Simulation summary

Within DFT-PBEsol, the point defect Ti_Si (q = 0) (site 2 of 2) in HfO₈Si₂Ti (space group #119) (36-atom simulation cell) is found to have a theoretical widest gap near the Fermi level of 2.445 eV and a theoretical gap between filled and empty levels of 2.445 eV.
The point defect Vac_Si (q = 0) in O₄SiSn (space group #65) (24-atom simulation cell) was studied in HSE06+D3(BJ), where its theoretical widest gap near the Fermi level equals 2.871 eV, its theoretical gap between filled and empty levels equals 0.000 eV, its net spin moment of the cell equals 3.999 μB and its largest spin moment on one atom equals 0.551 μB.